Simulation summary

At the hybrid DFT (HSE06) level, monoclinic IO$_{2}$ (iodine dioxide) (P2$_{1}$/c) shows a calculated bandgap of 2.53 eV.
According to hybrid DFT (HSE06), monoclinic Na$_{5}$OsO$_{6}$ (C2/m) has a calculated bandgap of 1.42 eV.
According to hybrid DFT (HSE06), monoclinic CuSb$_{2}$Xe$_{2}$F$_{16}$ (P2$_{1}$/c) has a calculated bandgap of 4.19 eV.
At the hybrid DFT (HSE06) level, monoclinic Na$_{2}$USnTe$_{4}$ (P2/m) shows a calculated bandgap of 0.87 eV.
At the DFT (r2SCAN) level, monoclinic La$_{6}$Pt$_{5}$ (C2/m) shows a calculated bandgap of 0.00 eV.
At the DFT (r2SCAN) level, monoclinic Y$_{2}$Mn$_{2}$Ge$_{2}$C (C2/m) shows a calculated bandgap of 0.00 eV.
At the GW (G0W0@r²SCAN) level, monoclinic CaGa$_{4}$O$_{7}$ (C2/c) shows a calculated bandgap of 5.31 eV.
According to hybrid DFT (HSE06), monoclinic KLiSiAs$_{2}$ (C2/m) has a calculated bandgap of 0.56 eV.